First-principles data

1. bixbyite In2O3 (space group Ia-3), Fe on In's site, charge +2, spin 3/2, on the In site with 6 O at a mean 2.18 Å, about S6 symmetry, nucleus: In with 6 O at 2.11 to 2.25 Å, 3.84 Å from the atom with the most spin, mean of 6 alike: hybrid DFT (HSE06) (remark: the isotropic part lacks core polarization) smallest-magnitude principal value of the ¹¹⁵In hyperfine tensor 17.0 MHz, A(¹¹⁵In) principal value (second largest in magnitude) 17.4 MHz, largest-magnitude principal component of the indium-115 hyperfine interaction 18.4 MHz
2. InGaZnO4 (space group P2/m), vacancy of Ga, Ga and Zn ordered in rows, charge -2, spin 1/2, about Cs symmetry, nucleus: In with 6 O at 2.09 to 2.25 Å, 4.81 Å from the atom with the most spin, mean of 2 alike: hybrid DFT (HSE06) (remark: this charge is never the stable one; a lower, rearranged state exists; the state is in doubt; the isotropic part lacks core polarization) smallest-magnitude principal value of the ¹¹⁵In hyperfine tensor -9.02 MHz, A(¹¹⁵In) principal value (second largest in magnitude) -10.0 MHz, largest-magnitude principal component of the indium-115 hyperfine interaction -10.1 MHz